crystal & system & method & remark & elastic constant C11 [GPa] & elastic constant C12 [GPa] & elastic constant C13 [GPa] & elastic constant C33 [GPa] & elastic constant C44 [GPa] \\
\hline
wurtzite Al₀.₆₇Sc₀.₃₃N doped with 8.33% Ga on the cation sites & (0001) film, ε_xx = ε_yy = 0%, single SQS cell (Al₂₈Sc₁₆Ga₄N₄₈), single ferroelectric domain & r2SCAN & not checked against measurements & 308 & 147 & 130 & 215 & 99 \\